Calculated properties

compound & system & functional & remark & result \\
\hline
two-atom system of uncharged S and In in free space & lowest electronic state found, classical scattering, repulsive part of the potential, In projectile on a stationary S target, lab-frame energy & scalar-relativistic r2SCAN & not checked against measurements; the basis may hold a barely bound electron too tightly & nuclear stopping cross section per target atom at a projectile energy of 13744 eV 2920 eV Å² \\
bare Mo(110) versus amorphous Si3N4 with 4.3 F and 4.3 NH per nm² & initial uptake of Mo(CO)6 with no inhibitor, partial pressure of the precursor: 10 Pa & transition-state theory on rev-vdW-DF2//r2SCAN+rVV10 (no better than guessing on published processes) & this method missed its lab check on sticking probabilities; first steps on ideal surfaces, not a film's selectivity; one patch of a glass that a learned potential made; the slab has a lower form; this approach missed its lab check on selectivity; uptake on Mo(110) may be too high & log10 of the uptake rate on Mo(110) over that on fluorinated Si3N4 (150 °C) 15.4; log10 of the uptake rate on Mo(110) over that on fluorinated Si3N4 (250 °C) 13.2; log10 of the uptake rate on Mo(110) over that on fluorinated Si3N4 (350 °C) 11.7 \\
bare monoclinic HfO2(-111) & reaction SiMe2(NMe2)2 → SiMe2(NMe2)* + NMe2* (dissociative adsorption), 1.31 nm² cell & HSE06-D3(BJ)//r2SCAN+rVV10 & not checked against measurements & energy of adsorption before reaction, with negative values for bound states -2.05 eV; product energy referenced to the separated reactants -2.10 eV; reaction energy relative to the separated reactants, product at the best site found -2.75 eV \\
electron-impact cracking of SnF4(CO) gas to SnF4⁺ + CO + 2e⁻ & - & PBE0-D3(BJ)//ωB97X-D3(BJ) & not checked against measurements & thermochemical onset at 0 K 14.10 eV \\